Calculated properties

Within GGA-PBEsol, wurtzite AlN with Mg on 25% of the cation sites and Ta on 12.5% of the cation sites ((0001) film at -1% biaxial strain, one quasi-random Al30Mg12Ta6N48 cell) (remark: the same calculation in r2SCAN+rVV10 missed its lab check) is found to have an electromechanical coupling kt² of 12.1 %.
Within ωB97M-V//ωB97X-D3(BJ), the gas-phase ion-pair formation e⁻ + IrCp(CO)(PMe3) → Ir(CO)(PMe3)⁺ + Cp⁻ + e⁻ (remark: not checked against measurements) is found to have a thermochemical threshold energy at 0 K of 8.98 eV.
The reaction Si-H* + MoOCl4 → Si-(MoOCl4·H)* on 4H-SiC(0001):H (one Si–H bond per topmost Si) (0.98 nm² periodic slab model) was studied in rev-vdW-DF2//r2SCAN+rVV10 (remark: r2SCAN+rVV10 missed its lab check on barriers; an electron probably moves on adsorption; on the hexagonally stacked one of this polytype's two terraces), where its activation barrier (from the adsorbed state) equals 1.55 eV.
Within r²SCAN, an O vacancy holding one H in amorphous InGaZnO4 (cooled at 270 K/ps) (charge -1, with H bonded to Ga at 1.70 Å, Zn at 1.76 Å, and 2.59 Å from the nearest O) (remark: a learned potential made the glass; this method's wavenumbers just missed their lab check) is found to have a highest harmonic wavenumber of H of 1423 cm-1 and a Bader charge of H of -0.46 e.
the gas-phase reaction WF5 + NH3 → WF4(NH2) + HF was studied in transition-state theory on r2SCAN-D4//ωB97M-V (remark: not checked against measurements; the reactants first form a complex; the barrier from the reactants' complex may be much higher), where its log10 of the rate per molecule in s⁻¹ under 100 Pa of the co-reactant (200 °C) equals 3.1, its log10 of the rate per molecule in s⁻¹ under 100 Pa of the co-reactant (300 °C) equals 2.9 and its log10 of the rate per molecule in s⁻¹ under 100 Pa of the co-reactant (400 °C) equals 2.8.
Within B3LYP-D4/C-PCM, the intermediate in the aqueous oxidation of the Ga-As bond of Ga(OH)2(H2O)-AsH2 (a cluster model of GaAs) by H2O2 (2 further explicit waters, etchant at 1 mol/L, multistep oxidation; at this point: with the bond whole and no new group other than water on the metal after the oxidant has split) is found to have a Ga-As distance (bond to the leaving group) of 2.533 Å.
The reaction MoO2Cl2 → MoO2Cl* + Cl* at a full inhibitor layer of acetic acid (bound by AcOH → C2H3O2* + ½ H2; 7.4 per nm²) on W(110) (clean surface) (10 Pa gas pressure, 1.48 nm² cell) was studied in transition-state theory on r2SCAN+rVV10 (remark: not checked against measurements; from a constrained structure, not a true saddle; the adsorbed precursor is ionized, so this holds only at about one per cell; the inhibitors move aside, over an unknown barrier; with estimated vibrations), where its Arrhenius activation energy of the reaction from the adsorbed state (400 °C) equals 1.62 eV, its log10 of the prefactor of the reaction from the adsorbed state in s⁻¹ (400 °C) equals 11.6, its log10 of the rate constant of the reaction from the adsorbed state in s⁻¹ (400 °C) equals -0.5 and its log10 of the forward rate per site in s⁻¹, ignoring the reverse reaction (400 °C) equals -7.6.
Within RPBE on rescaled rev-vdW-DF2 geometries, atomic N on the Si-terminated C54-TiSi2(111) surface (axes a < b < c, 1.5 N atoms/nm², most stable site) (remark: the same calculation in rev-vdW-DF2 missed its lab check on pure metals; the clean surface is partly reconstructed) is found to have an adsorption energy (N taken from gaseous NH3 minus 3/2 H2, negative if exothermic) of 0.04 eV.
The reaction [C4H10O3P]H* + Hf(NMe2)4 → [C4H10O3P]Hf(NMe2)3* + HNMe2 (Hf(NMe2)4 = tetrakis(dimethylamido)hafnium) at a full inhibitor layer of butylphosphonic acid (bound by BuPO3H2 + OH* → PC4H10O3* + H2O; 4.5 per nm²) on hydroxylated monoclinic ZrO2(-111), with 4.5 bridging OH per nm² (1.33 nm² cell) was studied in rev-vdW-DF2//r2SCAN+rVV10 (remark: not checked against measurements; a product has no bond to the surface, and might desorb; other bonds change too; the reference layer relaxed to a lower form), where its reaction energy (from the separated reactants to the adsorbed products) equals -1.38 eV.
An N atom (bonded to 2 H and N, and to Hf of the surface; donating an H bond to O) of intact adsorbed N2H4 on hydroxylated monoclinic HfO2(-111), with 2.3 terminal OH and 2.3 bridging OH per nm² (coverage 0.76 per nm²) was studied in r2SCAN ΔSCF on r2SCAN+rVV10 geometries (remark: not checked against measurements), where its core-level N 1s binding-energy shift (relative to N bonded to 2 H and N in gaseous N2H4) equals -0.33 eV, its initial-state part of the N 1s shift (relative to N bonded to 2 H and N in gaseous N2H4) equals 1.55 eV and its final-state (screening) part of the N 1s shift (relative to N bonded to 2 H and N in gaseous N2H4) equals -1.88 eV.
Within harmonic transition-state theory on RPBE//rev-vdW-DF2, Ru(PF2)(PF3)2* dissociation into Ru(PF2)(PF3)* and PF3* on Ru(0001) (remark: an earlier saddle may be higher) is found to have a log10 of the forward rate constant in s⁻¹ (200 °C) of 7.1, a log10 of the forward rate constant in s⁻¹ (300 °C) of 8.1, a log10 of the forward rate constant in s⁻¹ (400 °C) of 8.8 and a log10 of the backward rate constant in s⁻¹ (300 °C, per site at unit coverages) of 7.7.
Within RPBE//rev-vdW-DF2, conversion of surface-bound cyclo[CCHCHCHCH] to cyclo[CCCHCHCH] by O adatoms, with OH* as co-product, on Rh(211) (remark: not checked against measurements) is found to have a reaction energy (each species adsorbed separately) of 0.17 eV.
Within r2SCAN+rVV10, the reaction CH3(g) + H* → CH4(g) (abstraction by a radical) at a surface C atom on H-covered diamond(111) (0.88 nm² simulation cell) is found to have a zero-point correction to the activation barrier (from the adsorbed state) of -0.08 eV, a zero-point correction to the transition-state energy (relative to the separated reactants) of -0.04 eV, a zero-point correction to the adsorption energy before reaction of 0.04 eV and a zero-point correction to the reaction energy (from the separated reactants to the separated products) of 0.06 eV.
the aqueous cleavage of the Si-O bond of Si(OSi(OH)3)2F-OSi(OH)3 (a cluster model of SiO2) by OH⁻ (3 further explicit waters, etchant at 1 mol/L, associative path) was studied in LC-ωPBE-D3(BJ)/SMD//B3LYP-D4 (remark: this method missed its lab check), where its Gibbs energy barrier at 25 °C (largest rise from the reactants or any minimum reached first) equals 54.2 kJ/mol and its log10 of the Eyring rate per bond in s⁻¹ (25 °C, 1 mol/L of etchant) equals 3.3.
Within r²SCAN, ZnO (space group P63mc) doped with 1.2×10²¹ cm⁻³ Sr (2.78% of the Zn sublattice) (regularly spaced neutral dopants, constrained to the pristine r2SCAN cell, no SO coupling) (remark: not checked against measurements) is found to have a shift of the valence band edge on doping (aligned at the host's cores) of 0.015 eV, a spectral weight kept by the valence band edge of 93 %, a share of the valence band edge on Sr of 0.2 %, a shift of the conduction band edge on doping (aligned at the host's cores) of 0.090 eV, a spectral weight kept by the conduction band edge of 94 % and a share of the conduction band edge on Sr of 0.7 %.
Within LAK + Boltzmann transport with a constant mean free path, H-phase Ti2CS (after r2SCAN structural relaxation) (remark: the same calculation in r2SCAN missed its lab check) is found to have an apparent carrier density from the size of the mean Hall coefficient at 295 K of 0.380 ×10²² cm⁻³ and a Hall mobility at 295 K per nm of mean free path of 5.76 cm²/(V s).